| compound | symmetry | method | remark | threshold energy for direct absorption of 1 per micrometer [eV] | calculated offset of the absorption onset above the band gap [eV] | threshold energy for direct absorption of 10 per micrometer [eV] | direct contribution to the absorption coefficient at 589 nm [per μm] | maximum theoretical PV efficiency for a 0.5-micrometer-thick absorber (direct absorption only) [%] |
|---|---|---|---|---|---|---|---|---|
| AlCsP2Se4S3 | No. 5 | r2SCAN+rVV10 shifted to the HSE06 gap | - | 3.13 | 0.14 | 3.33 | 0.00 | 3.6 |
| Na6Zn(SO4)4·2H2O | No. 2 | r2SCAN shifted to the HSE06 gap | - | 8.06 | 1.01 | 9.05 | 0.00 | 0.0 |
| C3H6AgClN4 | No. 62 | r2SCAN+rVV10 shifted to the HSE06 gap | - | 3.73 | 0.07 | 5.05 | 0.00 | 0.4 |
| ZrGa2Sr3O8 | No. 164 | r2SCAN shifted to the HSE06 gap | - | 5.19 | 0.07 | 6.06 | 0.00 | 0.0 |
| NpMgPb2O8 | No. 65 | r2SCAN shifted to the HSE06 gap | - | 3.66 | 0.69 | 4.11 | 0.00 | 1.4 |
| Li4MnSbO6 | C2 | r2SCAN+U shifted to the HSE06 gap | - | 2.90 | 0.08 | 4.68 | 0.00 | 2.4 |
| GdBr2Cl | C2/m | r2SCAN+rVV10 shifted to the HSE06 gap | - | 5.17 | 0.16 | 5.84 | 0.00 | 0.0 |
| alpha-PbO2-type GeO2 | Pbcn | r2SCAN shifted to the HSE06 gap | - | 4.11 | 0.13 | 6.35 | 0.00 | 0.0 |
| NaCdCrCl6 | P-31c | r2SCAN+U+rVV10 shifted to the HSE06 gap | - | 4.21 | 0.12 | 4.81 | 0.00 | 0.0 |
| CsMnRhCl6 | P312 | r2SCAN+U+rVV10 shifted to the HSE06 gap | - | 3.32 | 0.08 | 3.60 | 0.00 | 2.1 |
| C14H8F16I2N2 | No. 2 | r2SCAN+rVV10 shifted to the HSE06 gap | - | 5.56 | 0.08 | 6.33 | 0.00 | 0.0 |
| CdNa3Rb3Br8 | No. 166 | r2SCAN+rVV10 shifted to the HSE06 gap | - | 4.67 | 0.12 | 5.37 | 0.00 | 0.0 |
| AcBrCl2 | No. 6 | r2SCAN+rVV10 shifted to the HSE06 gap | - | 6.22 | 0.42 | 6.69 | 0.00 | 0.0 |
| CaCl2 | Pbcn | r2SCAN+rVV10 shifted to the HSE06 gap | - | 7.38 | 0.21 | 7.66 | 0.00 | 0.0 |
| Al2O3 | No. 15 | r2SCAN shifted to the HSE06 gap | - | 7.05 | 0.25 | 8.14 | 0.00 | 0.0 |
| β-Dy2B4O9 | - | r2SCAN shifted to the HSE06 gap | 4f levels left out | 7.63 | 0.11 | 8.39 | 0.00 | 0.0 |
| Cs2ThCl4F2 | C2/m | r2SCAN+rVV10 shifted to the HSE06 gap | - | 6.66 | 0.16 | 6.82 | 0.00 | 0.0 |
| TaYPb2O6 | No. 12 | r2SCAN shifted to the HSE06 gap | - | 3.32 | 0.26 | 4.43 | 0.00 | 1.8 |
| MnBiRbF6 | No. 149 | r2SCAN+U shifted to the HSE06 gap | - | 4.80 | 0.08 | 6.32 | 0.00 | 0.0 |
| HoNd2Li3S6 | No. 12 | r2SCAN shifted to the HSE06 gap | 4f levels left out | 3.59 | 0.88 | 3.69 | 0.00 | 0.8 |
| CdLaRbO3 | No. 11 | r2SCAN shifted to the HSE06 gap | - | 3.85 | 0.24 | 4.39 | 0.00 | 0.2 |
| TlNa3O2 | No. 62 | r2SCAN shifted to the HSE06 gap | - | 3.12 | 0.40 | 3.22 | 0.00 | 2.9 |
| KS2F9 | No. 2 | r2SCAN+rVV10 shifted to the HSE06 gap | - | 5.59 | 0.02 | 5.59 | 0.00 | 0.0 |
| C6H10INO2 | No. 2 | r2SCAN+rVV10 shifted to the HSE06 gap | - | 4.94 | 0.08 | 5.77 | 0.00 | 0.0 |